First-principles data

crystal  symmetry  functional  average QTAIM atomic volume of Y [Å^3]  average QTAIM atomic volume of Sc [Å^3]  average QTAIM atomic volume of Fe [Å^3]
Fe$_{9}$Sc$_{2}$Y  R$\bar{3}$m  r²SCAN  14.5  11.3  15.5